According to PET-MAD-S 1.6 (machine-learned potential), PtPdSi₂ in #31 (uniaxially strained by +3% along [010], zero transverse strain) has an energy relative to the unstrained cell of 9.387 meV/atom and a uniaxial stress, positive in tension of 6.558 GPa.
At the MACE-MPA-0 (machine-learned potential) level, Ag3Cu3Sn2 in Pm shows a lowest optical phonon at the zone centre (negative if imaginary) of 45.50 cm⁻¹.